Computed values

rev-vdW-DF2//r²SCAN+rVV10 run on clean W(110) surface, reaction HfCl4 → HfCl3* + Cl* at a full inhibitor layer of butylphosphonic acid (bound by BuPO3H2 → PC4H10O3* + ½ H2; 5.4 per nm²), less one molecule per cell,, 1.48 nm² of surface per supercell (remark: not checked against measurements; the inhibitors move aside, over an unknown barrier; the reference layer relaxed to a lower form) finished: final-state energy with products adsorbed, relative to reactants at infinite separation = -0.26 eV
DFT (PBEsol) run on CsCl-type LuAu, r2SCAN-relaxed structure finished: product of bulk resistivity and electron mean free path, ρ₀λ, for constant mean free path = 11.5 ×10⁻¹⁶ Ω m²